Simulation summary

| compound | symmetry | case | functional | softest optical mode frequency at q = 0 (negative if unstable) [cm⁻¹] |
|---|---|---|---|---|
| zinc-blende InSb | F-43m | +3.6% uniaxial strain along [110] | r2SCAN meta-GGA | 166.3 |
| Mo₆AgNi | Pm3̄ | - | HSE06 hybrid DFT | 124.2 |